1. monoclinic Ga4BiTa7C4 (space group #8), closely spaced dopants: DFT (PBEsol) electronic density of states near the Fermi level (within about 0.4 eV) 0.354 states/eV per atom
2. rhombohedral CuCo3S8 (space group #148), point defect Mn(Co), 1/6 substitution: DFT (PBEsol) electronic density of states near the Fermi level (within about 0.4 eV) 0.518 states/eV per atom, spin polarization ratio near the Fermi energy 10.02 %, total magnetization of the cell 1.377 Bohr magnetons, largest local magnetic moment (spin contribution) 0.370 Bohr magnetons
3. CrB-type ScSi (space group #63): HISS electronic density of states near the Fermi level (within about 0.4 eV) 0.368 states/eV per atom
4. monoclinic BiLa4P2Te (space group #10): OFR2 electronic density of states near the Fermi level (within about 0.4 eV) 0.352 states/eV per atom
5. InAl5P4Sb2 (space group P3m1), Te substituting for Sb (next to 1 Al and 3 In), 1 in 6: HSE06 hybrid DFT electronic density of states near the Fermi level (within about 0.4 eV) 0.163 states/eV per atom
6. monoclinic RuMgCa2O6 (space group #12): HSE06 hybrid DFT (remark: doubtful: the average over energy may be far from the value at the Fermi level itself, and can even change the other way) electronic density of states near the Fermi level (within about 0.4 eV) 0.040 states/eV per atom, spin polarization ratio near the Fermi energy 94.64 %
7. tetragonal Fe3CrV4 (space group #123), point defect Vac(V)^× (8-fold site), 32 atoms per supercell: DFT (PBEsol) electronic density of states near the Fermi level (within about 0.4 eV) 1.055 states/eV per atom, spin polarization ratio near the Fermi energy 10.42 %, largest local magnetic moment (spin contribution) 0.412 Bohr magnetons
8. 1T-TiS2 (space group P-3m1), C substituting for S, 1 in 18: rVV10 electronic density of states near the Fermi level (within about 0.4 eV) 0.296 states/eV per atom
9. Nb5GaSn2 (space group C2/c), neutral Sn vacancy, 32-atom cell: r2SCAN meta-GGA electronic density of states near the Fermi level (within about 0.4 eV) 0.632 states/eV per atom
10. trigonal Zr5Te6 (space group #164), point defect Fe(Zr) (site 1 of 4), 1/15 substitution: r2SCAN meta-GGA electronic density of states near the Fermi level (within about 0.4 eV) 0.602 states/eV per atom, spin polarization ratio near the Fermi energy 2.39 %, total magnetization of the cell 2.58 Bohr magnetons, largest local magnetic moment (spin contribution) 2.924 Bohr magnetons
11. Ti12Zn2AlGa (space group Fm-3): DFT (PBEsol) electronic density of states near the Fermi level (within about 0.4 eV) 1.163 states/eV per atom, Ti6ZnGa–Ti6ZnAl mixing energy (Pm-3 endmembers as reference) -0.073 meV atom⁻¹
12. tetragonal ordered YZn2Ga0.5Al1.5 (space group #115), point defect Y(i)^×, 30 atoms per supercell: optB88-vdW electronic density of states near the Fermi level (within about 0.4 eV) 0.326 states/eV per atom
13. Ba5Zn6 (space group P-6m2): r2SCAN meta-GGA electronic density of states near the Fermi level (within about 0.4 eV) 0.809 states/eV per atom
14. trigonal ordered Hf2BiSb0.5P0.5 (space group #164), point defect Zr(Hf) (3-fold site), 6.25% Zr doping: r2SCAN meta-GGA electronic density of states near the Fermi level (within about 0.4 eV) 0.298 states/eV per atom
15. tetragonal AlCuV2 (space group #123), point defect Ag(Cu), 1/8 substitution: DFT (PBEsol) electronic density of states near the Fermi level (within about 0.4 eV) 0.846 states/eV per atom
16. triclinic ordered Sn3SbTe0.5Se1.5 (space group #2), point defect Sb(i)^×, 36 atoms per supercell: r2SCAN meta-GGA electronic density of states near the Fermi level (within about 0.4 eV) 0.311 states/eV per atom
17. tetragonal ordered ScHf0.5Zr0.5Rh6 (space group #139): DFT (PBEsol) electronic density of states near the Fermi level (within about 0.4 eV) 0.959 states/eV per atom, ScZrRh6–ScHfRh6 mixing energy (P4/mmm endmembers as reference) -0.220 meV atom⁻¹
18. monoclinic V4Ta3HfC8 (space group #6), point defect Hf(Ta)^× (site 1 of 3), 32 atoms per supercell: DFT (PBEsol) electronic density of states near the Fermi level (within about 0.4 eV) 0.408 states/eV per atom
19. Y2IrNiB2N2 (space group P-4m2), neutral Ir vacancy, 32-atom cell: DFT (PBEsol) electronic density of states near the Fermi level (within about 0.4 eV) 0.302 states/eV per atom
20. tetragonal CuAu2Pd5 (space group #139), point defect Pt(Au), 12.5% Pt doping: r2SCAN+SOC electronic density of states near the Fermi level (within about 0.4 eV) 1.024 states/eV per atom
21. NiAgS4 (space group P2/c), neutral S vacancy (site 2 of 2), 24-atom cell: HSE06 hybrid DFT electronic density of states near the Fermi level (within about 0.4 eV) 0.304 states/eV per atom
22. trigonal BaSi2: HSE06 hybrid DFT electronic density of states near the Fermi level (within about 0.4 eV) 0.217 states/eV per atom
23. monoclinic NiCo3Pt (space group #8): DFT (PBEsol) electronic density of states near the Fermi level (within about 0.4 eV) 1.131 states/eV per atom, spin polarization ratio near the Fermi energy -64.29 %, Hill-averaged shear modulus GH 116.3 GPa, E_VRH 301.1 GPa, largest local magnetic moment (spin contribution) 1.782 Bohr magnetons, ν_VRH 0.294
24. C14 Co2Nb (space group #194): DFT-LDA electronic density of states near the Fermi level (within about 0.4 eV) 1.638 states/eV per atom, spin polarization ratio near the Fermi energy -5.94 %, largest local magnetic moment (spin contribution) 0.585 Bohr magnetons
25. tetragonal NiMn5S8 (space group #119): DFT (PBEsol) electronic density of states near the Fermi level (within about 0.4 eV) 0.533 states/eV per atom, spin polarization ratio near the Fermi energy -35.88 %, largest local magnetic moment (spin contribution) 3.177 Bohr magnetons
26. tetragonal Ni2ZrGe3 (space group #139), point defect Si(Ge) (7-fold site), 1/12 substitution: DFT (PBEsol) electronic density of states near the Fermi level (within about 0.4 eV) 0.406 states/eV per atom
27. triclinic GaSn6Ge8C3 (space group #1), intermediate pair configuration: r2SCAN meta-GGA electronic density of states near the Fermi level (within about 0.4 eV) 0.112 states/eV per atom
28. orthorhombic Ga2V5Si (space group #69), point defect Vac(Ga)^×, 32 atoms per supercell: DFT (PBEsol) electronic density of states near the Fermi level (within about 0.4 eV) 0.702 states/eV per atom
29. η2-AlCu (space group C2/m), Ni substituting for Cu (site 2 of 3), 1 in 15: r2SCAN meta-GGA electronic density of states near the Fermi level (within about 0.4 eV) 0.196 states/eV per atom
30. orthorhombic Sc3P (space group #62): HLE17 electronic density of states near the Fermi level (within about 0.4 eV) 1.233 states/eV per atom
31. Sr6Mg2N (space group Fm-3m): DFT (PBEsol) electronic density of states near the Fermi level (within about 0.4 eV) 0.967 states/eV per atom
32. Pt7PdGe2Si6 (space group Pm): AM05 electronic density of states near the Fermi level (within about 0.4 eV) 0.264 states/eV per atom